Calculated properties

Q: What does r2SCAN+rVV10 give for Na4P2Se6 in C2/m?
A: The formation enthalpy is -0.84 eV per atom.

Q: What does DFT (r2SCAN) give for DyRh2Zn20 in Fd-3m?
A: The formation enthalpy is -0.27 eV per atom.